Simulation summary

DFT (r2SCAN) run on amorphous indium gallium zinc oxide with an atomic ratio of In:Ga:Zn = 3:1:1, In atom (bonded to 6 O; 3.94 Å from the defect) at an O vacancy with one H 2.7 Å away (charge -1; as H on metal; the missing O was bonded to 4 In; the metals nearest to the vacant site are In at 1.9 Å, In at 2.3 Å, In at 2.6 Å, In at 2.7 Å and In at 2.8 Å) (remark: not checked against measurements; a learned potential made the glass; it may ionize in a larger cell; metals trap two of the electrons, and in HSE06 such forms are almost never as stable as charge +1; without the cell's charged background, about 0.2 eV higher per unit of positive charge; with the core hole its sign may differ) finished: initial-state In 1s binding-energy shift (relative to its element's mean in the defect-free film) = -0.07 eV, initial-state In 1s binding-energy shift (relative to the same atom without the defect) = 0.29 eV
DFT (r2SCAN) run on amorphous In-Zn-O with In:Zn = 5:1, In atom (bonded to 6 O; to 5 O without the defect; 3.52 Å from the defect) at interstitial H (charge -1; as a hydroxyl; nearest metals Zn at 2.3 Å, Zn at 2.6 Å, In at 2.7 Å, In at 2.7 Å and In at 3.0 Å) (remark: not checked against measurements; a learned potential made the glass; it may ionize in a larger cell; metals trap two of the electrons, and in HSE06 such forms are almost never as stable as charge +1; includes a lasting rearrangement of the glass; without the cell's charged background, about 0.2 eV higher per unit of positive charge; with the core hole its sign may differ) finished: initial-state In 1s binding-energy shift (relative to its element's mean in the defect-free film) = -0.19 eV, initial-state In 1s binding-energy shift (relative to the same atom without the defect) = 0.04 eV
DFT (r2SCAN) run on amorphous In-Ga-O with In:Ga = 1:1, In atom (bonded to 5 O; 3.81 Å from the defect) at an O vacancy (charge +2; the missing O was bonded to 3 Ga; nearest metals Ga at 2.2 Å, Ga at 2.2 Å, Ga at 2.8 Å, Ga at 2.9 Å and Ga at 3.5 Å) (remark: not checked against measurements; a learned potential made the glass; without the cell's charged background, about 0.2 eV higher per unit of positive charge; with the core hole its sign may differ) finished: initial-state In 1s binding-energy shift (relative to its element's mean in the defect-free film) = 0.57 eV, initial-state In 1s binding-energy shift (relative to the same atom without the defect) = -0.08 eV